gas-phase dissociative ionization e⁻ + SeMe(NHMe) → SeMe + NHMe⁺ (rearranged) + 2 e⁻ by ωB97M-V//ωB97X-D3(BJ) (remark: not checked against measurements) → 0 K thermochemical threshold energy 8.12 eV
MnCl(CO)2⁻ formation through loss of neutral CO in DEA to gaseous MnCl(CO)3 by ωB97M-V//ωB97X-D3(BJ) (remark: not checked against measurements; the double hybrid and the other functionals disagree; a ground state's spin is unsure; spin-contaminated) → 0 K thermochemical threshold energy -0.99 eV